{"formula": "4H-SiC", "sg": "P63mc", "case": "vacancy of C next to a vacancy of Si, 4H polytype, charge +1, spin 3/2, on the hexagonal site of C and the hexagonal site of Si, about C3v symmetry, nucleus: C with 4 Si at 1.88 to 1.89 Å, 2.91 Å from the atom with the most spin, mean of 6 alike", "xc": "HSE06 hybrid DFT", "remark": "a state with opposed spins is lower; not HSE06's ground state", "smallest-magnitude principal value of the ¹³C hyperfine tensor [MHz]": 4.97, "A(¹³C) principal value (second largest in magnitude) [MHz]": 5.11, "¹³C hyperfine tensor eigenvalue with the largest absolute value [MHz]": 9.90, "core spin-polarisation contribution to the ¹³C Fermi contact term [MHz]": -1.56}